Relaxed structures from a DFT study of the etch step (*Si)(*SiH)Si(OH)2 + H2O(g) + NH3(g) → (*SiH)Si(OH)3 + *SiH + NH3(g) (H2O breaking the Si-Si back bond, with NH3 as the proton's relay; once the site has reacted with 1 H2O) on Si(110), with one H on each top Si atom

They can include metastable forms, forms that only their symmetry keeps from distorting, and reference structures, such as a clean host or a free molecule. Many lattices were held, and may come from another functional. Learned potentials proposed many of the starting structures, and made any amorphous part.

A slab (28 H, 3 O and 60 Si atoms), relaxed in r2SCAN+rVV10 with the first 24 atoms held:
91
Lattice="11.531 0 0 0 10.8715 0 0 0 27.5" pbc="T T F"
H 0 0.874 6
H 3.844 0.874 6
H 7.687 0.874 6
H 1.922 3.203 6
H 5.766 3.203 6
H 9.609 3.203 6
H 0 6.309 6
H 3.844 6.309 6
H 7.687 6.309 6
H 1.922 8.639 6
H 5.766 8.639 6
H 9.609 8.639 6
Si 0 0 7.214
Si 3.844 0 7.214
Si 7.687 0 7.214
Si 1.922 4.077 7.214
Si 5.766 4.077 7.214
Si 9.609 4.077 7.214
Si 0 5.436 7.214
Si 3.844 5.436 7.214
Si 7.687 5.436 7.214
Si 1.922 9.513 7.214
Si 5.766 9.513 7.214
Si 9.609 9.513 7.214
Si 3.844 1.36 9.125
Si 7.69 1.359 9.125
Si 11.523 1.365 9.121
Si 1.92 2.717 9.125
Si 5.766 2.717 9.122
Si 9.604 2.724 9.125
Si 0 6.793 9.125
Si 3.846 6.798 9.121
Si 7.689 6.789 9.145
Si 5.771 8.149 9.123
Si 9.612 8.149 9.128
Si 1.92 8.151 9.122
Si 11.523 0.007 11.035
Si 1.922 4.086 11.035
Si 5.766 4.085 11.034
Si 9.607 4.083 11.042
Si 3.841 5.441 11.038
Si 11.528 5.442 11.048
Si 1.909 9.526 11.024
Si 5.777 9.503 11.04
Si 3.85 10.855 11.03
Si 7.701 10.853 11.028
Si 7.685 5.439 11.084
Si 9.616 9.492 11.056
Si 3.849 1.335 12.946
Si 7.716 1.331 12.942
Si 0.011 1.381 12.942
Si 1.949 2.716 12.939
Si 5.788 2.653 12.889
Si 9.612 2.723 12.949
Si 3.814 6.853 12.916
Si 1.887 8.186 12.944
Si 7.654 6.763 13.044
Si 11.521 6.789 12.978
Si 9.585 8.14 12.993
Si 5.764 8.162 12.972
H 5.824 3.503 14.118
Si 0.006 0.034 14.851
Si 7.692 0.003 14.876
Si 1.966 4.06 14.855
Si 9.658 4.052 14.872
Si 0.042 5.379 14.861
Si 3.681 5.631 14.891
Si 1.91 9.545 14.862
Si 5.77 9.53 14.877
Si 9.627 9.556 14.877
Si 3.846 10.865 14.872
Si 7.993 5.678 15.132
H 5.016 5.06 15.177
H 8.773 6.759 15.816
H 5.832 3.17 16
H 3.407 6.583 16.014
H 0.01 0.905 16.065
H 3.849 0.891 16.067
H 7.671 0.904 16.067
H 9.683 3.149 16.06
H 2.003 3.211 16.082
H 0.046 6.234 16.086
H 5.774 8.647 16.085
H 1.886 8.675 16.075
H 9.68 8.75 16.13
O 6.171 3.424 16.864
Si 6.799 4.922 17.021
H 5.03 6.326 17.19
O 5.805 6.04 17.682
O 7.999 4.736 18.116
H 8.189 5.508 18.656

A slab (28 H, 3 O and 60 Si atoms), relaxed in r2SCAN+rVV10 with the first 24 atoms held:
91
Lattice="11.531 0 0 0 10.8715 0 0 0 27.5" pbc="T T F"
H 0 0.874 6
H 3.844 0.874 6
H 7.687 0.874 6
H 1.922 3.203 6
H 5.766 3.203 6
H 9.609 3.203 6
H 0 6.309 6
H 3.844 6.309 6
H 7.687 6.309 6
H 1.922 8.639 6
H 5.766 8.639 6
H 9.609 8.639 6
Si 0 0 7.214
Si 3.844 0 7.214
Si 7.687 0 7.214
Si 1.922 4.077 7.214
Si 5.766 4.077 7.214
Si 9.609 4.077 7.214
Si 0 5.436 7.214
Si 3.844 5.436 7.214
Si 7.687 5.436 7.214
Si 1.922 9.513 7.214
Si 5.766 9.513 7.214
Si 9.609 9.513 7.214
Si 3.844 1.359 9.124
Si 7.689 1.358 9.125
Si 11.523 1.364 9.122
Si 1.92 2.716 9.125
Si 5.766 2.716 9.12
Si 9.604 2.724 9.125
Si 0.001 6.793 9.125
Si 3.846 6.798 9.123
Si 7.689 6.79 9.145
Si 5.771 8.149 9.123
Si 9.611 8.149 9.128
Si 1.92 8.151 9.122
Si 11.524 0.006 11.037
Si 1.923 4.085 11.035
Si 5.763 4.083 11.029
Si 9.607 4.084 11.041
Si 3.841 5.442 11.041
Si 11.53 5.441 11.048
Si 1.91 9.526 11.025
Si 5.777 9.502 11.041
Si 3.85 10.855 11.03
Si 7.7 10.854 11.03
Si 7.683 5.436 11.083
Si 9.615 9.492 11.057
Si 3.849 1.336 12.945
Si 7.711 1.333 12.944
Si 0.014 1.382 12.941
Si 1.951 2.72 12.942
Si 5.784 2.66 12.887
Si 9.612 2.718 12.944
Si 3.813 6.841 12.928
Si 1.892 8.185 12.944
Si 7.647 6.763 13.04
Si 11.523 6.792 12.975
Si 9.583 8.135 12.992
Si 5.756 8.161 12.975
H 5.819 3.52 14.107
Si 0.005 0.03 14.847
Si 1.982 4.071 14.853
Si 9.667 4.063 14.855
Si 0.055 5.384 14.857
Si 3.685 5.66 14.932
Si 1.91 9.546 14.862
Si 5.769 9.524 14.884
Si 9.626 9.552 14.874
Si 3.848 10.865 14.869
Si 7.69 10.869 14.873
Si 7.988 5.673 15.127
H 5.019 5.082 15.196
H 8.747 6.749 15.839
H 9.693 3.161 16.05
H 3.366 6.617 16.024
H 0.003 0.901 16.063
H 3.849 0.894 16.065
H 7.678 0.894 16.068
H 1.994 3.213 16.076
H 5.569 3.193 16.059
H 0.043 6.237 16.084
H 5.77 8.641 16.089
H 1.88 8.682 16.079
H 9.679 8.746 16.128
O 6.153 3.353 16.806
Si 6.805 4.845 16.98
O 5.792 5.984 17.573
H 8.468 3.84 18.092
O 7.964 4.658 18.128
H 5.794 6.078 18.531

A slab (28 H, 3 O and 60 Si atoms), relaxed in r2SCAN+rVV10 with the first 24 atoms held:
91
Lattice="11.531 0 0 0 10.8715 0 0 0 27.5" pbc="T T F"
H 0 0.874 6
H 3.844 0.874 6
H 7.687 0.874 6
H 1.922 3.203 6
H 5.766 3.203 6
H 9.609 3.203 6
H 0 6.309 6
H 3.844 6.309 6
H 7.687 6.309 6
H 1.922 8.639 6
H 5.766 8.639 6
H 9.609 8.639 6
Si 0 0 7.214
Si 3.844 0 7.214
Si 7.687 0 7.214
Si 1.922 4.077 7.214
Si 5.766 4.077 7.214
Si 9.609 4.077 7.214
Si 0 5.436 7.214
Si 3.844 5.436 7.214
Si 7.687 5.436 7.214
Si 1.922 9.513 7.214
Si 5.766 9.513 7.214
Si 9.609 9.513 7.214
Si 3.844 1.359 9.125
Si 7.69 1.359 9.124
Si 11.523 1.365 9.121
Si 1.92 2.716 9.125
Si 5.766 2.717 9.122
Si 9.604 2.724 9.125
Si 0 6.793 9.125
Si 3.846 6.798 9.121
Si 7.689 6.789 9.145
Si 5.771 8.149 9.123
Si 9.612 8.149 9.128
Si 1.92 8.151 9.122
Si 11.523 0.007 11.036
Si 1.921 4.086 11.036
Si 5.765 4.085 11.034
Si 9.606 4.083 11.042
Si 3.84 5.44 11.038
Si 11.528 5.442 11.049
Si 1.909 9.526 11.024
Si 5.778 9.503 11.04
Si 3.85 10.855 11.03
Si 7.702 10.853 11.028
Si 7.685 5.439 11.085
Si 9.616 9.492 11.056
Si 3.849 1.334 12.946
Si 7.716 1.33 12.942
Si 0.011 1.381 12.942
Si 1.949 2.716 12.94
Si 5.788 2.652 12.888
Si 9.612 2.723 12.949
Si 3.814 6.853 12.915
Si 1.887 8.187 12.944
Si 7.653 6.762 13.044
Si 11.521 6.789 12.978
Si 9.584 8.139 12.994
Si 5.764 8.162 12.972
H 5.824 3.503 14.118
Si 0.006 0.033 14.852
Si 7.692 0.003 14.876
Si 1.966 4.061 14.856
Si 9.658 4.053 14.873
Si 0.042 5.38 14.861
Si 3.682 5.631 14.89
Si 1.91 9.545 14.862
Si 5.77 9.53 14.877
Si 9.627 9.556 14.879
Si 3.846 10.865 14.872
Si 7.992 5.679 15.134
H 5.018 5.06 15.174
H 8.772 6.76 15.818
H 5.838 3.168 15.992
H 3.409 6.583 16.015
H 0.01 0.905 16.065
H 3.85 0.892 16.067
H 7.67 0.905 16.067
H 2.003 3.212 16.083
H 9.684 3.15 16.061
H 0.045 6.235 16.086
H 5.774 8.647 16.085
H 1.887 8.674 16.075
H 9.68 8.75 16.132
O 6.168 3.422 16.859
Si 6.796 4.92 17.022
H 5.023 6.321 17.193
O 5.799 6.034 17.684
O 7.995 4.734 18.117
H 8.171 5.498 18.672

A slab (28 H, 3 O and 60 Si atoms), relaxed in r2SCAN+rVV10 with the first 24 atoms held:
91
Lattice="11.531 0 0 0 10.8715 0 0 0 27.5" pbc="T T F"
H 0 0.874 6
H 3.844 0.874 6
H 7.687 0.874 6
H 1.922 3.203 6
H 5.766 3.203 6
H 9.609 3.203 6
H 0 6.309 6
H 3.844 6.309 6
H 7.687 6.309 6
H 1.922 8.639 6
H 5.766 8.639 6
H 9.609 8.639 6
Si 0 0 7.214
Si 3.844 0 7.214
Si 7.687 0 7.214
Si 1.922 4.077 7.214
Si 5.766 4.077 7.214
Si 9.609 4.077 7.214
Si 0 5.436 7.214
Si 3.844 5.436 7.214
Si 7.687 5.436 7.214
Si 1.922 9.513 7.214
Si 5.766 9.513 7.214
Si 9.609 9.513 7.214
Si 3.845 1.36 9.125
Si 7.689 1.359 9.124
Si 11.523 1.365 9.121
Si 1.92 2.716 9.125
Si 5.766 2.718 9.124
Si 9.604 2.724 9.124
Si 0.001 6.793 9.125
Si 3.845 6.798 9.121
Si 7.689 6.789 9.145
Si 5.77 8.148 9.122
Si 9.611 8.149 9.128
Si 1.92 8.152 9.122
Si 11.524 0.007 11.035
Si 1.923 4.086 11.034
Si 5.765 4.081 11.04
Si 9.607 4.085 11.039
Si 3.842 5.44 11.036
Si 11.529 5.442 11.048
Si 1.909 9.526 11.026
Si 5.776 9.505 11.038
Si 3.849 10.857 11.033
Si 7.701 10.853 11.026
Si 7.683 5.437 11.083
Si 9.617 9.494 11.053
Si 3.854 1.342 12.946
Si 7.711 1.335 12.934
Si 0.013 1.383 12.939
Si 1.951 2.717 12.938
Si 5.79 2.667 12.91
Si 9.611 2.72 12.942
Si 3.81 6.843 12.919
Si 1.887 8.183 12.944
Si 7.651 6.769 13.037
Si 11.519 6.787 12.979
Si 9.585 8.141 12.988
Si 5.755 8.159 12.967
H 5.84 3.492 14.151
Si 0.006 0.034 14.848
Si 1.974 4.069 14.846
Si 7.695 0.009 14.868
Si 9.66 4.044 14.865
Si 0.043 5.374 14.862
Si 3.684 5.649 14.912
Si 1.908 9.543 14.862
Si 5.771 9.54 14.862
Si 9.626 9.558 14.872
Si 3.841 10.868 14.87
Si 8.015 5.689 15.12
H 5.008 5.046 15.175
H 8.819 6.762 15.789
H 9.675 3.138 16.049
H 3.38 6.607 16.009
H 0.007 0.903 16.063
H 3.851 0.887 16.072
H 7.668 0.906 16.062
H 2.005 3.211 16.071
H 0.038 6.223 16.091
H 1.88 8.68 16.079
H 5.773 8.662 16.078
H 9.675 8.753 16.127
H 5.196 3.483 16.697
O 6.106 3.525 17.005
Si 6.825 4.995 17.026
H 5.863 6.995 17.429
O 5.73 6.061 17.612
O 8.127 4.826 18.005
H 8.052 4.193 18.725
